Calculated properties

| Formula | Symmetry | Case | Functional | Remark | Result | experiment |
|---|---|---|---|---|---|---|
| marcasite-type OsP2 | Pnnm | - | DFT (r2SCAN) | - | formation energy -0.61 eV atom⁻¹ | formation enthalpy = -33 kcal/mol (298 K) |
| SrIF | Pnma, orthorhombic | - | DFT (r2SCAN) | - | mass per unit volume 4.58 g cm⁻³; formation energy with respect to competing phases 46 meV atom⁻¹; E_coh 4.41 eV atom⁻¹ | - |
| Ru4BaB4 | P42/n, tetragonal | - | DFT (PBE) | - | mass per unit volume 8.17 g cm⁻³; formation energy with respect to competing phases 48 meV atom⁻¹; E_coh 6.23 eV atom⁻¹; density of states at the Fermi energy 0.81 per eV per atom | - |
| V2ZrScGe2 | P4mm, tetragonal | - | DFT (r2SCAN) | - | largest atom-resolved magnetic moment 1.12 μB; spontaneous magnetization 0.00 T; magnitude of the spin polarization at the Fermi level 0.0 %; FM stabilisation energy against the most favourable competing order -27 meV per magnetic atom | - |
| Li4SiTe2S2 | Pnma, orthorhombic | - | DFT (r2SCAN) | - | formation energy -1.07 eV atom⁻¹ | - |
| beta-V2O5 | - | - | r²SCAN+rVV10 | - | formation energy -2.49 eV atom⁻¹ | V2O5 (Pmmn): formation enthalpy = -373 kcal/mol (298 K) |
| Mg-doped cubic GaN (10^15 cm⁻³) grown at 800 °C with an anion share of 1 | - | - | Our DFT code (r²SCAN) | - | acceptor binding energy 0.127 eV | - |
| WNbO5Br | P21, monoclinic | - | DFT (r2SCAN) | - | theoretical minimum direct band gap 2.19 eV | - |
| HgCa2Br6 | R-3, rhombohedral | - | rev-vdW-DF2 | - | formation energy -1.53 eV atom⁻¹ | - |
| AlAgTe2 | I-42d, tetragonal | (110) surface plane | band alignment in G0W0 (on r²SCAN's bands) | - | G0W0 ionization potential 6.14 eV; depth of the G0W0 conduction band minimum below the vacuum level at the most stable surface 3.85 eV | - |
| TlOCl | Pmmn, orthorhombic | (001) surface plane | HSE06, with the vacuum from r²SCAN+rVV10 | - | IP_HSE06 8.41 eV; electron affinity χ of the lowest-energy surface calculated with HSE06 6.54 eV | - |
| GaAs with 25% AlAs, doped with 10^18.35 cm⁻³ Be, grown at 400 °C with anion share 1 and 10^−1 bar of hydrogen, annealed at 400 °C | - | - | VASP (PBEsol) | in holes, at the solubility limit | log10 of the doping limit per cubic centimeter 19.62 | - |
| CsSrH3 | Pm-3m | - | DFT (r2SCAN) | - | mass per unit volume 3.22 g cm⁻³; formation energy with respect to competing phases 23 meV atom⁻¹; E_coh 2.38 eV atom⁻¹ | - |
| ordered Ba0.5Sr0.5Al3 | Amm2, orthorhombic | - | BEEF-vdW | - | magnetization M 0.00 μB/atom | - |
| CaScPd2 | Fm-3m | - | r²SCAN+rVV10 | - | theoretical band gap 0.00 eV | - |
| hydrogen at 480 °C in tungsten with 4 vacancies per million lattice sites | - | - | DFT (PBE) | - | E_mig 0.159 eV; binding energy of the trap 1.29 eV | - |
| CN on Si(111) | - | - | Our DFT code (r²SCAN) | - | surface ionization potential 9.12 eV; EA 8.36 eV | - |
| TaOF3 | Immm, orthorhombic | - | DFT (r2SCAN) | - | mass per unit volume 6.47 g cm⁻³; E_coh 6.00 eV atom⁻¹ | - |
| AlCuSiTe4 | I-4, tetragonal | (100) surface plane | r²SCAN+rVV10 | - | EA (semi-local DFT) 4.78 eV; ionization potential (semilocal DFT) 5.79 eV | - |
| WS2: monolayer WS2 with 1 Au, 1 P and 1 W added, and 2 S removed, structure 75df28 | - | - | Our DFT code (PBEsol) | - | energy change from the start 4.33 eV | - |
| alpha-ThSi2 | - | (001) surface plane | DFT (PBE) | - | work function Φ 4.37 eV | - |
| OsAl3 | P63/mmc | - | DFT (PBE) | - | magnetization M 0.00 μB/atom | - |
| Gd4Ba3O9 | R3, rhombohedral | - | DFT (r2SCAN) | - | largest atom-resolved magnetic moment 6.84 μB; spontaneous magnetization 0.00 T; FM stabilisation energy against the most favourable competing order -3 meV per magnetic atom | - |
| CdLiPO4 | I-4, tetragonal | - | r²SCAN+rVV10 | - | theoretical band gap 3.33 eV | - |